Computed values

MgIr3B2 [P6/mmm] | r²SCAN | modulus of elasticity in shear: 129 GPa | elastic modulus (E): 332 GPa | Poisson's ratio: 0.28 | calculated density: 13.4 g/cc | incompressibility K: 255 GPa | universal anisotropic index: 0.23
Au6Zn5Al [C2/m] | r²SCAN | modulus of elasticity in shear: 24.3 GPa | elastic modulus (E): 68.7 GPa | Poisson's ratio: 0.42 | calculated density: 13.6 g/cc | incompressibility K: 135 GPa | universal anisotropic index: 5.8
CaIrPtGe2 [P4/nmm] | r²SCAN | modulus of elasticity in shear: 48.6 GPa | elastic modulus (E): 130 GPa | Poisson's ratio: 0.34 | calculated density: 10.4 g/cc | incompressibility K: 135 GPa | universal anisotropic index: 0.12
CaTa2O6 [P42/mnm] | r²SCAN | modulus of elasticity in shear: 82.0 GPa | elastic modulus (E): 215 GPa | Poisson's ratio: 0.31 | calculated density: 7.31 g/cc | incompressibility K: 188 GPa | universal anisotropic index: 2.0
Ba3VO6 [Cmc2_1] | r²SCAN | modulus of elasticity in shear: 18.8 GPa | elastic modulus (E): 50.1 GPa | Poisson's ratio: 0.34 | calculated density: 4.69 g/cc | incompressibility K: 49.4 GPa | universal anisotropic index: 0.94
Ti7O13 [P-1] | r2SCAN+U | modulus of elasticity in shear: 93.5 GPa | elastic modulus (E): 242 GPa | Poisson's ratio: 0.29 | calculated density: 4.23 g/cc | incompressibility K: 195 GPa | universal anisotropic index: 0.35
Hf4NiPt [I422] | r²SCAN | modulus of elasticity in shear: 21.1 GPa | elastic modulus (E): 60.5 GPa | Poisson's ratio: 0.43 | calculated density: 14.3 g/cc | incompressibility K: 150 GPa | universal anisotropic index: 3.2
C6H16N2O10Te2V2 [P-1] | r2SCAN+rVV10 | modulus of elasticity in shear: 16.0 GPa | elastic modulus (E): 40.6 GPa | Poisson's ratio: 0.27 | calculated density: 2.82 g/cc | incompressibility K: 26.2 GPa | universal anisotropic index: 2.8
Y2Ni2Zn [C2/c] | r²SCAN | modulus of elasticity in shear: 29.7 GPa | elastic modulus (E): 80.2 GPa | Poisson's ratio: 0.35 | calculated density: 6.52 g/cc | incompressibility K: 89.7 GPa | universal anisotropic index: 0.32
Ti2MnCoIr2Ga2 [P-4m2] | r²SCAN | modulus of elasticity in shear: 71.4 GPa | elastic modulus (E): 189 GPa | Poisson's ratio: 0.33 | calculated density: 10.9 g/cc | incompressibility K: 182 GPa | universal anisotropic index: 2.9
SrSnSe3 [Pnma] | r2SCAN+rVV10 | modulus of elasticity in shear: 27.1 GPa | elastic modulus (E): 69.4 GPa | Poisson's ratio: 0.28 | calculated density: 5.70 g/cc | incompressibility K: 52.2 GPa | universal anisotropic index: 0.38
Fe2AlO4 [P4_122] | r2SCAN+U | modulus of elasticity in shear: 74.2 GPa | elastic modulus (E): 197 GPa | Poisson's ratio: 0.33 | calculated density: 4.67 g/cc | incompressibility K: 189 GPa | universal anisotropic index: 1.2
Ni20Ga3B6 [Fm-3m] | r²SCAN | modulus of elasticity in shear: 89.1 GPa | elastic modulus (E): 238 GPa | Poisson's ratio: 0.33 | calculated density: 8.55 g/cc | incompressibility K: 238 GPa | universal anisotropic index: 0.01
Ca4CuIn3 [P4/mmm] | r²SCAN | modulus of elasticity in shear: 21.0 GPa | elastic modulus (E): 53.3 GPa | Poisson's ratio: 0.27 | calculated density: 4.41 g/cc | incompressibility K: 38.7 GPa | universal anisotropic index: 2.4
Cs2B12H12 [Fm-3] | r²SCAN | modulus of elasticity in shear: 5.0 GPa | elastic modulus (E): 13.0 GPa | Poisson's ratio: 0.30 | calculated density: 1.89 g/cc | incompressibility K: 10.6 GPa | universal anisotropic index: 0.18
Sc8Ga2Bi [C2/m] | r²SCAN | modulus of elasticity in shear: 30.8 GPa | elastic modulus (E): 80.0 GPa | Poisson's ratio: 0.30 | calculated density: 4.81 g/cc | incompressibility K: 66.0 GPa | universal anisotropic index: 2.5
CaYO2(O2) [Cm] | r²SCAN | modulus of elasticity in shear: 24.3 GPa | elastic modulus (E): 66.6 GPa | Poisson's ratio: 0.37 | calculated density: 3.84 g/cc | incompressibility K: 80.4 GPa | universal anisotropic index: 6.6
RuRhGaGe [F-43m] | r²SCAN | modulus of elasticity in shear: 69.8 GPa | elastic modulus (E): 189 GPa | Poisson's ratio: 0.36 | calculated density: 10.5 g/cc | incompressibility K: 218 GPa | universal anisotropic index: 0.70
Ba2Pd4CuGa3 [P-4m2] | r²SCAN | modulus of elasticity in shear: 18.3 GPa | elastic modulus (E): 50.8 GPa | Poisson's ratio: 0.39 | calculated density: 7.74 g/cc | incompressibility K: 77.2 GPa | universal anisotropic index: 0.97
NbFe4Pt [F-43m] | r²SCAN | modulus of elasticity in shear: 99.4 GPa | elastic modulus (E): 256 GPa | Poisson's ratio: 0.29 | calculated density: 10.8 g/cc | incompressibility K: 201 GPa | universal anisotropic index: 0.32
Ca2ZrMoO6 [P-1] | r2SCAN+U | modulus of elasticity in shear: 82.3 GPa | elastic modulus (E): 213 GPa | Poisson's ratio: 0.29 | calculated density: 4.78 g/cc | incompressibility K: 171 GPa | universal anisotropic index: 0.39
Heusler Rh2MnGe | r²SCAN | modulus of elasticity in shear: 65.4 GPa | elastic modulus (E): 178 GPa | Poisson's ratio: 0.36 | calculated density: 10.1 g/cc | incompressibility K: 209 GPa | universal anisotropic index: 1.5
W2N3 [Cm] | r²SCAN | modulus of elasticity in shear: 197 GPa | elastic modulus (E): 481 GPa | Poisson's ratio: 0.22 | calculated density: 12.5 g/cc | incompressibility K: 286 GPa | universal anisotropic index: 0.06
Sc4Pt3Au [R-3m] | r²SCAN | modulus of elasticity in shear: 44.8 GPa | elastic modulus (E): 122 GPa | Poisson's ratio: 0.36 | calculated density: 11 g/cc | incompressibility K: 141 GPa | universal anisotropic index: 0.03